HfSSe (P-6m2) | optB88-vdW (remark: doubtful) | D(E) averaged from about 0.2 eV below to about 0.2 eV above E_F 0.113 states/eV per atom
YAgMg (P-62m, No. 189) | TPSS | D(E) averaged from about 0.2 eV below to about 0.2 eV above E_F 0.975 states/eV per atom